First-principles data

| Compound | Symmetry | Functional | Result |
|---|---|---|---|
| RhAuCu2 | P4/mmm | DFT-r2SCAN | lattice parameter a 2.783 Å; lattice parameter c 7.061 Å |
| tetragonal Fe3Co2Pd intermetallic | P4/mmm | DFT-r2SCAN | atomic volume 12.2 Å3/atom |